Task: estimate the DFT-LDA result for Ge3SiC in Cm.
Answer: density of electronic states g(E) within roughly 0.4 eV on either side of the Fermi level 0.079 states/eV per atom and mixing enthalpy with respect to Cm Ge₃Si₂ and Cm Ge₃C₂ 9.556 meV atom⁻¹

Task: estimate the PBE+D3(BJ) result for neutral antisite Nb on the W sublattice (Nb_W) in NbWSe₂Te₂ in P3m1 (24-atom host supercell) (remark: doubtful).
Answer: density of electronic states g(E) within roughly 0.4 eV on either side of the Fermi level 0.594 states/eV per atom

Q: What does r²SCAN+rVV10 give for Pt2SSe3 in P3m1?
A: The density of electronic states g(E) within roughly 0.4 eV on either side of the Fermi level is 0.189 states/eV per atom.

Q: What does DFT (PBE) give for Pt-site Pd (Pd_Pt) (10-fold site) in PtNi₃GeSi in P3m1 (25% Pd substitution)?
A: The density of electronic states g(E) within roughly 0.4 eV on either side of the Fermi level is 0.483 states/eV per atom.

Q: What does PBE+D3(BJ) give for TiSn3Se8 in P2/m?
A: The density of electronic states g(E) within roughly 0.4 eV on either side of the Fermi level is 0.371 states/eV per atom.

Task: estimate the PW91 result for RuIr₆ in C2/m.
Answer: density of electronic states g(E) within roughly 0.4 eV on either side of the Fermi level 0.911 states/eV per atom

Q: What does DFT (PBE) give for Au₄PbBi in F4̄3m?
A: The density of electronic states g(E) within roughly 0.4 eV on either side of the Fermi level is 0.327 states/eV per atom.

Task: estimate the DFT (PBEsol) result for cubic ReO₃ in Pm3̄m (remark: doubtful).
Answer: density of electronic states g(E) within roughly 0.4 eV on either side of the Fermi level 0.281 states/eV per atom

Q: What does r2SCAN meta-GGA give for a neutral interstitial O atom (Oᵢ) in ordered Zr₀.₅Ti₀.₅N in P4/mmm (32-atom host supercell)?
A: The density of electronic states g(E) within roughly 0.4 eV on either side of the Fermi level is 0.397 states/eV per atom.

Q: What does RPBE give for a neutral C vacancy in HfWCN in P3m1 (36-atom cell)?
A: The density of electronic states g(E) within roughly 0.4 eV on either side of the Fermi level is 0.393 states/eV per atom.

Q: What does r2SCAN meta-GGA give for MnIrGe2 in P6/mmm?
A: The density of electronic states g(E) within roughly 0.4 eV on either side of the Fermi level is 0.436 states/eV per atom, the spin polarization near the Fermi level is -19.53 % and the maximum local spin moment is 2.241 Bohr magnetons.

Q: What does DFT (PBE) give for Si-site As (As_Si) in C11b WSi₂ (25% As substitution)?
A: The density of electronic states g(E) within roughly 0.4 eV on either side of the Fermi level is 0.271 states/eV per atom.

Task: estimate the DFT (PBE) result for Ti-site Zr (Zr_Ti) in TiCuSb in P6₃/mmc (sublattice concentration 1/12).
Answer: density of electronic states g(E) within roughly 0.4 eV on either side of the Fermi level 0.951 states/eV per atom

Q: What does WC give for Nb₂Cd₃P₄ in P4̄3m?
A: The density of electronic states g(E) within roughly 0.4 eV on either side of the Fermi level is 0.590 states/eV per atom.

Task: estimate the DFT (PBE) result for neutral antisite Co on the Ge sublattice (Co_Ge) (next to 6 Co and 4 Ni) in Co₂Ni₂SiGe in Pm (24-atom host supercell).
Answer: density of electronic states g(E) within roughly 0.4 eV on either side of the Fermi level 0.852 states/eV per atom, spin polarization near the Fermi level -37.93 %, cell spin magnetic moment 8.884 Bohr magnetons and maximum local spin moment 1.943 Bohr magnetons

Q: What does TPSS give for a neutral As-site vacancy (V_As) in PdAs₂ in I4/mmm (27-atom host supercell)?
A: The density of electronic states g(E) within roughly 0.4 eV on either side of the Fermi level is 0.367 states/eV per atom.

Q: What does DFT (PBEsol) give for ZrNbC2 in R-3m?
A: The density of electronic states g(E) within roughly 0.4 eV on either side of the Fermi level is 0.298 states/eV per atom.

Task: estimate the WC result for RuRh₂ in P3̄m1.
Answer: density of electronic states g(E) within roughly 0.4 eV on either side of the Fermi level 1.091 states/eV per atom

Q: What does revTPSS give for rock-salt ZrN in Fm3̄m?
A: The density of electronic states g(E) within roughly 0.4 eV on either side of the Fermi level is 0.332 states/eV per atom.

Q: What does r2SCAN meta-GGA give for Ag5PdSn2 in Pmm2?
A: The density of electronic states g(E) within roughly 0.4 eV on either side of the Fermi level is 0.300 states/eV per atom.

Task: estimate the DFT (PBE) result for IrWO₅ in Pm.
Answer: density of electronic states g(E) within roughly 0.4 eV on either side of the Fermi level 0.290 states/eV per atom and maximum local spin moment 0.000 Bohr magnetons

Task: estimate the DFT-LDA result for Se substituting for B (site 2 of 4) in WMoB4 in R3m (1 in 16).
Answer: density of electronic states g(E) within roughly 0.4 eV on either side of the Fermi level 0.255 states/eV per atom

Task: estimate the r2SCAN meta-GGA result for Sr substituting for Th in ThPt2 in Fd-3m (1 in 8).
Answer: density of electronic states g(E) within roughly 0.4 eV on either side of the Fermi level 0.642 states/eV per atom

Q: What does WC give for Mg-site Na (Na_Mg) (next to 12 Mg) in Mg₇V in Fm3̄m (14.3% Na substitution) (remark: not the ground state)?
A: The density of electronic states g(E) within roughly 0.4 eV on either side of the Fermi level is 0.608 states/eV per atom, the spin polarization near the Fermi level is -2.17 %, the cell spin magnetic moment is 2.818 Bohr magnetons and the maximum local spin moment is 2.674 Bohr magnetons.

Q: What does DFT (PBE) give for AgSe3 in Im-3m (remark: doubtful)?
A: The density of electronic states g(E) within roughly 0.4 eV on either side of the Fermi level is 0.514 states/eV per atom.

Task: estimate the DFT (PBE) result for L12 LaPb₃ in Pm3̄m (remark: doubtful: the average over energy may be far from the value at the Fermi level itself, and can even change the other way).
Answer: density of electronic states g(E) within roughly 0.4 eV on either side of the Fermi level 0.641 states/eV per atom

Q: What does r2SCAN meta-GGA give for Ga-site Zn (Zn_Ga) in GaAs in P3̄m1 (sublattice concentration 1/18)?
A: The density of electronic states g(E) within roughly 0.4 eV on either side of the Fermi level is 0.438 states/eV per atom.

Q: What does DFT-LDA give for Y₃Pd₄ in R3̄?
A: The density of electronic states g(E) within roughly 0.4 eV on either side of the Fermi level is 0.524 states/eV per atom.

Q: What does r2SCAN meta-GGA give for SrCu₂O₃ in Cmmm?
A: The density of electronic states g(E) within roughly 0.4 eV on either side of the Fermi level is 0.305 states/eV per atom.

Task: estimate the r2SCAN meta-GGA result for B substituting for C (site 2 of 2) in Si2CGe in P3m1 (25% B).
Answer: density of electronic states g(E) within roughly 0.4 eV on either side of the Fermi level 0.144 states/eV per atom

Q: What does DFT (PBE) give for a neutral S-site vacancy (V_S) (site 3 of 4) in NbMo₃S₈ in Pmm2 (24-atom host supercell)?
A: The density of electronic states g(E) within roughly 0.4 eV on either side of the Fermi level is 0.204 states/eV per atom.

Task: estimate the DFT (PBEsol) result for neutral antisite Cu on the Zn sublattice (Cu_Zn) in CuZn in R3̄m (32-atom host supercell).
Answer: density of electronic states g(E) within roughly 0.4 eV on either side of the Fermi level 0.280 states/eV per atom